Compound  Case  Method  Remark  Areal density of contacts from the film's O to the electrode's Al [per nm²]  Shortest length of contacts from the film's O to the electrode's Al [Å]  Mean length of contacts from the film's O to the electrode's Al [Å]  Areal density of contacts from the film's Zn to the electrode's Al [per nm²]  Shortest length of contacts from the film's Zn to the electrode's Al [Å]  Mean length of contacts from the film's Zn to the electrode's Al [Å]
shorted parallel-plate capacitor made of (0001)-oriented WZ Zn0.67Mg0.33O and (001)-oriented, aluminum-terminated NiAl electrodes  8 cation planes thick, ordered alloy with zigzag chains of the rarer cation, CsCl-type NiAl strained to fit the film, single domain, at the interface that the polarization points away from  r²SCAN+rVV10  not checked against measurements; an interface reacted  11.0  1.79  1.81  1.2  2.54  2.54